compound & space group & system & theory & result \\
\hline
ZrNb$_{3}$Mn$_{8}$ & P$\bar{4}$m2 & - & DFT-r2SCAN & rigidity modulus 87 GPa; modulus of elasticity 201 GPa \\
Ru$_{3}$H & P$\bar{3}$m1 & - & DFT-r2SCAN & rigidity modulus 210 GPa; modulus of elasticity 518 GPa \\
Ca$_{2}$MnRuO$_{6}$ & P2$_{1}$/c & - & DFT-r2SCAN & heat of formation -2.35 eV atom⁻¹ \\
BaMnSc$_{2}$S$_{5}$ & Cmc2$_{1}$ & - & DFT-r2SCAN & mass per unit volume 3.74 g cm⁻³; E$_{hull}$ (compound itself excluded from the hull) 65 meV/atom; cohesive energy per atom 5.11 eV atom⁻¹ \\
Y$_{2}$Co$_{2}$Pd & I4/mmm & double counting: fixed, bands: r2scan, kelvin: 600 & r²SCAN+DMFT at 600 K with a fixed double counting & DMFT magnetic-ion character of the band-edge states (lesser of the two edge values, 0 if there is no gap or a broad band defines it) 0.00 % \\
MnZrSe$_{3}$ & P2$_{1}$/m & - & r²SCAN+rVV10 & mean atomic volume 22.8 Å³ per atom \\
NiMoO$_{3}$ & P$\bar{1}$ & - & DFT-r2SCAN & net spin moment 0.00 μB/atom \\
MnF$_{4}$ (manganese tetrafluoride) & I4$_{1}$md & - & r²SCAN+U & calculated minimum vertical gap between the valence and conduction bands 2.35 eV \\